First-principles data

* tetragonal Ni<sub>6</sub>PbTi (space group P4/mmm, no. 123), in the TiNi<sub>6</sub>Ge lattice: HSE06 elastic stiffness constant C<sub>33</sub> 387.0 GPa, elastic stiffness constant C<sub>44</sub> 146.4 GPa, ν<sub>VRH</sub> 0.317, longitudinal wave velocity of the polycrystalline aggregate 6.267 km s⁻¹, S-wave velocity of the polycrystalline material 3.241 km s⁻¹, θ<sub>D</sub> from the mean sound velocity 483.5 K
* orthorhombic C<sub>2</sub>H<sub>6</sub>Cl<sub>5</sub>SeTa (space group Cmc2<sub>1</sub>, no. 36), ε<sub>biax</sub> = +1% in the (001) plane: rVV10 hole eff. mass (directional harmonic avg.) 3.747 m_e, ΔE vs. the undeformed cell 0.216 meV atom⁻¹, ⟨σ<sub>∥</sub>⟩ (tension positive) 0.202 GPa
* monoclinic Cu<sub>3</sub>Ni<sub>3</sub>Sn<sub>2</sub> (space group Pm, no. 6), ε<sub>biax</sub> = -2.4% in the (010) plane: r2SCAN volume per atom 13 Å3/atom
* tetragonal Ca<sub>2</sub>GeMgN (space group P4/mmm, no. 123): r2SCAN K<sub>0</sub> 67 GPa
* Si2GeSn (space group P2/m), +0.5% biaxial strain in the (010) plane: r2SCAN ΔE vs. the undeformed cell 0.508 meV atom⁻¹, ⟨σ<sub>∥</sub>⟩ (tension positive) 0.690 GPa
* tetragonal MnPd<sub>9</sub>W<sub>2</sub> (space group P4/mmm, no. 123): PET-OMat-S (machine-learned potential) elastic stiffness constant C<sub>44</sub> 96.88 GPa, ν<sub>VRH</sub> 0.310, longitudinal wave velocity of the polycrystalline aggregate 4.817 km s⁻¹, S-wave velocity of the polycrystalline material 2.527 km s⁻¹, θ<sub>D</sub> from the mean sound velocity 339.3 K
* orthorhombic AlAsInSb (space group Pmc2<sub>1</sub>, no. 26): MS2 (remark: doubtful: it includes the strain energy of another functional's geometry) formation enthalpy -0.2 eV/atom
* Hf4Pt4InGaSb2 (space group I-4): r2SCAN volume per atom 21 Å3/atom
* triclinic Ba<sub>2</sub>Na<sub>2</sub>O<sub>2</sub>S<sub>4</sub>U (space group P-1, no. 2): HSE06 calculated direct gap E<sub>g</sub>,dir 2.657 eV
* TeSe3O8 (space group Pm): r2SCAN+D3(BJ) calculated direct gap E<sub>g</sub>,dir 3.907 eV
* triclinic C<sub>4</sub>Cl<sub>4</sub>S<sub>3</sub> (space group P-1, no. 2), ε<sub>biax</sub> = -1.5% in the (001) plane: r2SCAN+rVV10 ΔE vs. the undeformed cell 0.831 meV atom⁻¹, ⟨σ<sub>∥</sub>⟩ (tension positive) -0.452 GPa
* Cu3VS3Te (space group R3m): HSE06 volume per atom 22 Å3/atom